Simulation summary

[DFT-PBE] MoReS4 [Pmma], isolated sheet, 1 ML: DOS near EF (about ±0.2 eV) = 0.510 states/eV per atom
[DFT-PBEsol] Na2PtH6 [Fm-3m], (110) surface, 10.2 Å film: surface formation energy = 0.3 J/m^2
[DFT-r2SCAN] Ba2NaAgCu2O4 [P-1], zinc on the copper site (Zn_Cu) (6-fold site), 1 out of 6 (remark: doubtful: it includes the strain energy of another functional's geometry): energy of substitution = 0.7 eV
[WC] GaScPN [I-4m2] (remark: doubtful: it includes the strain energy of another functional's geometry): ΔH_mix relative to GaScN2 (P4/mmm) and GaScP2 (P4/mmm) = 202.8 meV/atom
[r²SCAN+D3(BJ)-ATM] Li4ClF3 [Pm-3m]: highest zone-center phonon frequency of the computed cell = 654.8 cm-1
[DFT-r2SCAN] Na4MoWO8 [F-43m] (remark: doubtful: it includes the strain energy of another functional's geometry): formation energy = -2.3 eV atom⁻¹
[WC] ZrMoSe4 [P-6m2], Te substituting for Se (next to 3 Zr), 1 in 16 (remark: doubtful: the average over energy may be far from the value at the Fermi level itself, and can even change the other way): DOS near EF (about ±0.4 eV) = 0.286 states/eV per atom
[DFT (LDA)] TiSnS4 (1 1 0) [Imma], d_slab = 5.0 Å: IP = 6.2 eV
[DFT-PBEsol] ordered Sc0.6In0.4N (1 1 0) [C2/m], d_slab = 9.1 Å: CBM depth below vacuum = 3.3 eV
[DFT-PBEsol] Li2Sc2Te3Se [R3m]: electron effective mass m* = 1.61 m_0
[rSCAN] TlBiS2 (11-20) [R-3m], d_slab = 4.1 Å (remark: doubtful: it includes the strain energy of another functional's geometry): surface formation energy = 0.2 J/m^2
[PET-OMat-S (machine-learned potential)] beta-CoAl (1 1 0), d_slab = 10.1 Å: surface formation energy = 2.1 J/m^2
[DFT-PBEsol] Zn3SSe2 (1 0 0) [Cmc2_1], d_slab = 17.6 Å: CBM depth below vacuum = 3.9 eV
[HSEsol] NiAs-type MgTe [P63/mmc], (10-10) surface, 7.3 Å film: CBM depth below vacuum = 4.0 eV
[GLLB-SC] zinc-blende ZnTe: directionally averaged hole effective mass (harmonic mean) = 0.201 m_0; vs lab value: hole mass 0.65 m_e (298 K)
[DFT-PBEsol] PtSTe, isolated sheet (remark: doubtful): CBM depth below vacuum = 5.4 eV
[DFT (LDA)] cubic spinel Ge3N4: formation energy = -0.4 eV atom⁻¹; vs lab value: Ge3N4 (phase not stated): formation enthalpy -15.1 kcal/mol (298 K)
[DFT-PBEsol] BaSn2 [P-3m1], cesium on the barium site (Cs_Ba), Cs doping level: 16.7%: lattice constant a = 4.676 Å, c-axis length = 5.585 Å, mean distance between the dopant and its 6 nearest neighbours = 3.569 Å, relative change in volume per atom = 2.840 %
[DFT (LDA)] ordered LiTa0.5Nb0.5O3 [R3] (remark: doubtful: it includes the strain energy of another functional's geometry): ΔH_mix relative to LiNbO3 (R3c) and LiTaO3 (R3c) = 1.459 meV/atom
[DFT-PBE] rhombohedral Sb [R-3m], (0001) surface, 11.0 Å film (remark: doubtful: it includes the strain energy of another functional's geometry): surface formation energy = 0.1 J/m^2
[DFT-PBEsol] ScSn3 [P6_3/mmc], neutral scandium vacancy defect (v_Sc), 24-atom supercell, Sc-rich conditions: defect formation enthalpy ΔHf = 1.5 eV
[PET-MAD-S 1.6 (machine-learned potential)] Si2C [Imm2], (100) surface, 6.5 Å film: surface formation energy = 1.8 J/m^2
[DFT (LDA)] Si2CGe [P3m1]: DOS near EF (about ±0.2 eV) = 0.191 states/eV per atom
[DFT-PBEsol] ordered AlP0.5As0.5 [Pmn2_1]: lattice constant a = 3.946 Å, b = 7.897 Å, c-axis length = 5.571 Å, crystallographic density Dx = 3.058 g/cm^3, mean nearest-neighbour (NN) spacing = 2.392 Å, separation of the closest pair of atoms = 2.374 Å
[AM05] InN [F-43m], (110) surface, 5.4 Å film: calculated energy band gap = 0.7 eV; vs lab value: bulk InN (zincblende, F-43m): band gap 0.61 eV (direct)
[DFT-PBEsol] ordered Ga0.5Al0.5P0.5Sb0.5 (11-20) [P3m1], d_slab = 16.4 Å: IP = 4.6 eV
[DFT-PBEsol] L10 CoPt (1 1 0), d_slab = 11.3 Å: workfunction = 5.2 eV
[DFT-PBEsol] Fe, film with its surfaces parallel to the (0001) planes, ~10 Å thick (remark: doubtful): workfunction = 5.3 eV
[DFT-PBEsol] rock-salt ZrN (1 1 0) [Fm-3m], d_slab = 9.7 Å: DOS near EF (about ±0.2 eV) = 0.359 states/eV per atom
[WC] RuCoSi2 [P4/mmm]: DOS near EF (about ±0.2 eV) = 0.435 states/eV per atom, mean Fermi speed = 4.107 10⁵ m/s
[DFT-PBE] SrNi2As2 [I4/mmm], (100) surface, 8.3 Å film: DOS near EF (about ±0.2 eV) = 0.695 states/eV per atom
[DFT-r2SCAN] Hf2Ge [I4/mcm], neutral Ge vacancy, 24-atom cell: DOS near EF (about ±0.4 eV) = 0.458 states/eV per atom